Calculated properties

Q: What does r²SCAN give for GeIr2O6 in P-421m?
A: The formation energy is -1.23 eV/atom.

Task: estimate the r²SCAN+rVV10 result for In2SiSe5 in #7.
Answer: formation energy -0.59 eV/atom

Task: estimate the r²SCAN+rVV10 result for Ti4Te5 in #12.
Answer: formation energy -0.85 eV/atom

Q: What does r²SCAN give for SrScZrN3 in #59?
A: The formation energy is -1.64 eV/atom.

Q: What does r²SCAN give for Ba2Sc2Se5 in #12?
A: The formation energy is -2.11 eV/atom.

Task: estimate the r²SCAN+rVV10 result for AlTiSe3 in #194.
Answer: formation energy -1.09 eV/atom

Task: estimate the r²SCAN result for Sr2NiGa5Si in #38.
Answer: formation energy -0.48 eV/atom

Task: estimate the r²SCAN+rVV10 result for BaRhCuGe2 in #119.
Answer: formation energy -0.51 eV/atom

Task: estimate the r²SCAN+rVV10 result for Ni2SiTe4 in #160.
Answer: formation energy -0.17 eV/atom

Task: estimate the r²SCAN result for Mo3Ge2 in I4/mmm.
Answer: formation energy -0.03 eV/atom

Q: What does r²SCAN+rVV10 give for FeGa2Te5 in #51?
A: The formation energy is -0.21 eV/atom.

Task: estimate the r²SCAN+rVV10 result for BiMg2Se3F in #14.
Answer: formation energy -1.56 eV/atom

Task: estimate the r²SCAN result for NbBe12 in #63.
Answer: formation energy -0.16 eV/atom
As measured, NbBe12 (I4/mmm) has a formation enthalpy of -125.52 kJ/mol, or -0.10007 eV/atom (298.15 K).

Task: estimate the r²SCAN result for NaLiCuOF2 in #1.
Answer: formation energy -2.24 eV/atom

Q: What does r²SCAN give for Ba2Ge2Bi in #11?
A: The formation energy is -0.72 eV/atom.

Task: estimate the r²SCAN+rVV10 result for Pb2F3 in #29.
Answer: formation energy -2.30 eV/atom

Task: estimate the r²SCAN result for PdZrO3 in #2.
Answer: formation energy -2.41 eV/atom

Task: estimate the r²SCAN result for PbW2O6 in #15 (no spin).
Answer: formation energy -2.01 eV/atom

Task: estimate the r²SCAN result for ScMgNi5 in #1.
Answer: formation energy -0.31 eV/atom

Task: estimate the r²SCAN+rVV10 result for Sn3Te2S10 in #2.
Answer: formation energy -0.27 eV/atom

Task: estimate the r²SCAN+U result for Na2Mn3SiO6 in P31m.
Answer: formation energy -2.29 eV/atom

Task: estimate the r²SCAN result for LaCuZrN2 in #11 (no spin).
Answer: formation energy -1.33 eV/atom

Task: estimate the r²SCAN+rVV10 result for Y2PtSe4 in #14.
Answer: formation energy -1.50 eV/atom

Task: estimate the r²SCAN+rVV10 result for La2Mg2Te5 in #26.
Answer: formation energy -1.46 eV/atom

Task: estimate the r²SCAN result for Tl2SrAs2O7 in #166.
Answer: formation energy -1.62 eV/atom

Task: estimate the r²SCAN result for FeNi2Au in #71.
Answer: formation energy -0.07 eV/atom

Task: estimate the r²SCAN result for Mg4Cu3Zn11 in #12.
Answer: formation energy -0.15 eV/atom

Task: estimate the r²SCAN result for CsBaSi2NH6F22 in #1.
Answer: formation energy -2.33 eV/atom

Q: What does r²SCAN give for Ba2TiSiP4 in #82?
A: The formation energy is -0.92 eV/atom.

Task: estimate the r²SCAN result for half-Heusler YNiSb.
Answer: formation energy -0.99 eV/atom

Q: What does r²SCAN+U+rVV10 give for CoTeO3 in R-3?
A: The formation energy is -1.20 eV/atom.

Q: What does r²SCAN give for CuSi3 in #74?
A: The formation energy is 0.05 eV/atom.